First-principles data

Mg₂VO₄ (Fd3̄m)
functional: vdW-DF-C09
density of states within about 0.4 eV of the Fermi level: 0.368 states/eV per atom
spin polarisation near the Fermi level: 99.84 %
largest spin moment on one atom: 0.946 μB

Sr₂PdZn₃Ga₄ (C222), point defect Pb_Ga (site 2 of 3), on 1 of 12 sublattice sites
functional: r2SCAN
density of states within about 0.4 eV of the Fermi level: 0.394 states/eV per atom

BaSrBi (P4/nmm)
functional: r2SCAN+rVV10
density of states within about 0.4 eV of the Fermi level: 1.013 states/eV per atom

Mg₉In₄ (I4/m)
functional: HSE06
density of states within about 0.4 eV of the Fermi level: 0.337 states/eV per atom

V₈Rh (I4/mmm), point defect Vac_V[0] (next to 8 V), calculated in a cell of 27 atoms
functional: vdW-DF3-opt2
density of states within about 0.4 eV of the Fermi level: 1.173 states/eV per atom

Fe (Fm-3m)
functional: r2SCAN
remark: doubtful
density of states within about 0.4 eV of the Fermi level: 1.622 states/eV per atom

TaNi₃ (Pm3̄n), point defect V_Ta[0], calculated in a cell of 32 atoms
functional: r2SCAN
density of states within about 0.4 eV of the Fermi level: 0.902 states/eV per atom

Hf₅Te₈ (C2/m)
functional: vdW-DF-cx
density of states within about 0.4 eV of the Fermi level: 0.496 states/eV per atom

Ta₃IrRh₂ (P4/mmm), point defect V_Ta[0] (next to 4 Ir, 4 Rh and 4 Ta), calculated in a cell of 24 atoms
functional: r2SCAN
density of states within about 0.4 eV of the Fermi level: 0.715 states/eV per atom

Ta4AlC3 (P63/mmc), Mg substituting for Ta (6-fold site), 12.5% Mg
functional: r2SCAN
density of states within about 0.4 eV of the Fermi level: 0.240 states/eV per atom

Ca2Ir4Ga3Sn (P-4m2), neutral Ca-on-Ga antisite (4-fold site), 30-atom cell
functional: LDA
density of states within about 0.4 eV of the Fermi level: 0.398 states/eV per atom

Ca₉In₃O₂ (P3̄m1), point defect Sn_In (site 2 of 2), on 1 of 6 sublattice sites
functional: MS1
density of states within about 0.4 eV of the Fermi level: 0.599 states/eV per atom

HfTi3N4 (C2/m), Mo substituting for Ti (site 2 of 3), 1 in 18
functional: HSE12
density of states within about 0.4 eV of the Fermi level: 0.288 states/eV per atom

MgZnSn (Cmc21)
functional: AM05
remark: doubtful
density of states within about 0.4 eV of the Fermi level: 0.245 states/eV per atom

MoWPd₂Pt₂ (Pmm2)
functional: HSE06
density of states within about 0.4 eV of the Fermi level: 0.425 states/eV per atom

kotulskite (PdTe) (P63/mmc), Bi substituting for Pd, 6.25% Bi
functional: r2SCAN
density of states within about 0.4 eV of the Fermi level: 0.522 states/eV per atom

FeCoPd₂P₂ (P4̄m2)
functional: HSE06
density of states within about 0.4 eV of the Fermi level: 0.331 states/eV per atom

Mo₂GaC MAX phase, point defect Pt_Mo, on 1 of 16 sublattice sites
functional: HISS
density of states within about 0.4 eV of the Fermi level: 0.366 states/eV per atom

Sc₃Pd₂In₃ (P6̄2m), point defect In_Sc[0], calculated in a cell of 24 atoms
functional: OFR2
density of states within about 0.4 eV of the Fermi level: 0.558 states/eV per atom

Ca6AuZn5 (C2/m), Al substituting for Zn (next to 8 Ca), 1 in 15
functional: r2SCAN
density of states within about 0.4 eV of the Fermi level: 0.598 states/eV per atom

SrRu₂GeP (I4mm)
functional: LDA
density of states within about 0.4 eV of the Fermi level: 0.462 states/eV per atom

Mo₃PtS₄Te₄ (R3m)
functional: PBEsol
density of states within about 0.4 eV of the Fermi level: 0.350 states/eV per atom

Hf₂Si (I4/mcm), point defect Rh_Si, on 1 of 8 sublattice sites
functional: MVS
density of states within about 0.4 eV of the Fermi level: 0.540 states/eV per atom

ScTiN (Pnma), point defect V_Ti[0], calculated in a cell of 24 atoms
functional: PBEsol
density of states within about 0.4 eV of the Fermi level: 0.809 states/eV per atom

Ca3PtZn3 (P-1), Fe substituting for Pt, 1 in 4
functional: HSE06
density of states within about 0.4 eV of the Fermi level: 0.501 states/eV per atom
spin polarisation near the Fermi level: -0.99 %
net spin moment of the cell: 2.491 μB
largest spin moment on one atom: 2.955 μB

RuCo₂Ni₂RhAl₆ (Pmm2)
functional: HSE06
density of states within about 0.4 eV of the Fermi level: 0.205 states/eV per atom
spin polarisation near the Fermi level: 21.12 %
largest spin moment on one atom: 1.301 μB
energy of mixing from RuCo2Ni3Al6 and RuCo2Rh3Al6 in the Pmm2 structure: -10.27 meV/atom

CaCuAl (P31m)
functional: WC
density of states within about 0.4 eV of the Fermi level: 0.538 states/eV per atom

ZrNi₆Al (P4/mmm), point defect Cu_Ni (next to 4 Al and 8 Ni), on 1 of 24 sublattice sites
functional: HSE06
density of states within about 0.4 eV of the Fermi level: 0.337 states/eV per atom

FePdTe₄ (P2/m)
functional: r2SCAN
density of states within about 0.4 eV of the Fermi level: 0.492 states/eV per atom
spin polarisation near the Fermi level: -21.34 %
largest spin moment on one atom: 1.424 μB

CaGa₄ (I4/mmm), point defect Sr_Ca, on 1 of 9 sublattice sites
functional: r2SCAN
density of states within about 0.4 eV of the Fermi level: 0.222 states/eV per atom

Cu₂Cr₃TaS₈ (P2/m), point defect Cd_Cu, on 1 of 4 sublattice sites
functional: r2SCAN
remark: not the ground state
density of states within about 0.4 eV of the Fermi level: 0.100 states/eV per atom
spin polarisation near the Fermi level: -78.09 %
net spin moment of the cell: 17 μB
largest spin moment on one atom: 2.897 μB

ZrZn3 (P63/mmc), Sc substituting for Zr, 1 in 6
functional: LDA
density of states within about 0.4 eV of the Fermi level: 0.414 states/eV per atom